tetragonal Be₈CoIrAl₂ in P-4m2, 1 + 1 superlattice / r2SCAN / onset energy of strong light absorption (abs. coeff. 10/μm): 1.122 eV / reflectivity R(λ = 589 nm): 48.26 % / refractive index at a wavelength of 589 nm: 4.548 / imaginary part of the refractive index at 589 nm: 2.092 / refractive index at a wavelength of 193 nm: 1.938 / imaginary part of the refractive index at 193 nm: 2.740